DFT results

Q: What does r2SCAN+D3(BJ) give for triclinic Sc₂Si₄O₁₁ in P1̄, #2 (-0.8% uniaxial strain along [100]) (remark: doubtful)?
A: The hole effective mass mh* harmonically averaged over directions is 5.594 m_0.

Q: What does LDA give for monoclinic C₈H₁₈As₂O₄ in C2/m, #12 (remark: doubtful)?
A: The hole effective mass mh* harmonically averaged over directions is 3.656 m_0.

Q: What does GGA-PBEsol give for orthorhombic ordered Rb₀.₇₅K₀.₂₅Na₀.₅Li₀.₅Te in Fmm2, #42 (remark: doubtful)?
A: The hole effective mass mh* harmonically averaged over directions is 0.890 m_0.

Task: estimate the TASK result for tetragonal NaNbO₃ (sodium niobium oxide) in P4mm, #99 (+1.8% shear strain between [001] and [110]) (remark: doubtful).
Answer: hole effective mass mh* harmonically averaged over directions 1.619 m_0

Task: estimate the GGA-PBEsol result for triclinic ordered Ba₂Sn₀.₇₅Ge₀.₂₅P₂ in P1, #1 (remark: doubtful).
Answer: hole effective mass mh* harmonically averaged over directions 0.538 m_0

Q: What does r2SCAN+D3(BJ) give for triclinic C₂₄H₁₅F₆O₈BiS₈ in P1̄, #2?
A: The hole effective mass mh* harmonically averaged over directions is 1.685 m_0.

Q: What does SCC-DFTB+LJ (tight binding) give for monoclinic C₂₄H₂₈N₂O₄ in C2/c, #15 (at 2 GPa) (remark: doubtful)?
A: The hole effective mass mh* harmonically averaged over directions is 3.804 m_0.

Q: What does r²SCAN give for monoclinic Lu₄AlSiNO₈ in P2₁/c, #14 (remark: doubtful)?
A: The hole effective mass mh* harmonically averaged over directions is 3.943 m_0.

Task: estimate the r²SCAN result for tetragonal Rb₂TeCl₄Br₂ in I4/mmm, #139.
Answer: hole effective mass mh* harmonically averaged over directions 1.315 m_0

Q: What does r²SCAN give for HfZrSnO6 in I4mm?
A: The hole effective mass mh* harmonically averaged over directions is 0.889 m_0.

Task: estimate the r2SCAN+D3(BJ) result for orthorhombic Ga₂STe₂ in Imm2, #44.
Answer: hole effective mass mh* harmonically averaged over directions 0.449 m_0

Q: What does GGA-PBEsol give for MgCdZn2Se4 in I-42m?
A: The hole effective mass mh* harmonically averaged over directions is 0.281 m_0, the isotropic shear modulus μ (Hill approximation) is 20.35 GPa, the Young's modulus (Voigt–Reuss–Hill average) is 54.54 GPa, the elastic constant C11 is 71.50 GPa and the elastic constant C12 is 48.32 GPa.

Q: What does rVV10 give for monoclinic C₆H₁₀O₆ in C2, #5 (at 6 GPa)?
A: The hole effective mass mh* harmonically averaged over directions is 1.867 m_0.

Q: What does GGA-PBEsol give for tetragonal K₂CaBr₄ (potassium calcium bromide) in I4/mmm, #139 (on the lattice of Rb2CaBr4)?
A: The hole effective mass mh* harmonically averaged over directions is 1.929 m_0.

Q: What does optB88-vdW give for triclinic C₁₀H₆Cl₂N₂S₂ in P1̄, #2 (remark: doubtful)?
A: The hole effective mass mh* harmonically averaged over directions is 6.340 m_0.

Task: estimate the HSE result for CsRbAg6Te4 in C2/m (+1.6% uniaxial strain along [001], other dimensions held) (remark: doubtful: the result may have an error that comes from the set-up or the analysis).
Answer: hole effective mass mh* harmonically averaged over directions 0.673 m_0

Task: estimate the GGA-PBEsol result for orthorhombic ordered Mg₀.₇₅Hg₀.₂₅S in Pmm2, #25 (remark: doubtful).
Answer: hole effective mass mh* harmonically averaged over directions 0.854 m_0

Task: estimate the r²SCAN result for trigonal Li₂TeF₆ in P3̄1m, #162 (P-31m order with 33% unlike pairs).
Answer: hole effective mass mh* harmonically averaged over directions 2.770 m_0 and total energy with respect to the P3̄1m configuration with 67% unlike-atom pairs 484.6 meV/atom

Q: What does TASK give for tetragonal ordered Hf₀.₅Zr₀.₅GeO₄ in P4̄2m, #111 (remark: doubtful)?
A: The hole effective mass mh* harmonically averaged over directions is 1.662 m_0.

Q: What does r²SCAN give for Sb4Ta2O11 in P-1 (+3% biaxial strain in the (001) plane, other dimensions held)?
A: The hole effective mass mh* harmonically averaged over directions is 2.216 m_0, the strain energy Es is 10.75 meV/atom and the mean in-plane normal stress in the tension-positive convention is 3.607 GPa.

Task: estimate the LDA result for orthorhombic Bi₂S₂Se in Immm, #71 (remark: doubtful).
Answer: hole effective mass mh* harmonically averaged over directions 0.213 m_0

Q: What does rVV10 give for rhombohedral CB₄Cl₆O in R3m, #160 (remark: doubtful)?
A: The hole effective mass mh* harmonically averaged over directions is 5.542 m_0.

Q: What does r2SCAN+D3(BJ) give for triclinic C₁₈H₁₀Cl₂O₂S₂ in P1̄, #2 (+0.75% uniaxial strain along [100]) (remark: doubtful)?
A: The hole effective mass mh* harmonically averaged over directions is 5.030 m_0.

Task: estimate the GGA-PBEsol result for monoclinic K₄CuAgSbBi in Cm, #8.
Answer: hole effective mass mh* harmonically averaged over directions 1.312 m_0